DFT results

GaAs(100)-(2×2), ending in As-S pairs, recoil ejection of Ga from the surface, kick along the outward normal to the Ga atom, which has 3 Ga-As and 1 Ga-S bonds to the surface and lies 1.50 Å below the highest atom, 1.28 nm² cell at 0 K, one trajectory after a recoil of 9.38 eV | r2SCAN molecular dynamics | mag. moment on the Ga (atomic spheres, 224.17 fs): 0.16 μ_B